DFT results

ScIn2AlN4 in Amm2, Ti substituting for Sc, 1 in 4 | DFT (PBEsol) | theoretical widest gap in the density of states around EF: 1.328 eV | theoretical electronic gap between occupied and empty levels: 0.000 eV
Sn2Pt2S7Se in Pm | optPBE-vdW | theoretical widest gap in the density of states around EF: 0.895 eV | theoretical electronic gap between occupied and empty levels: 0.895 eV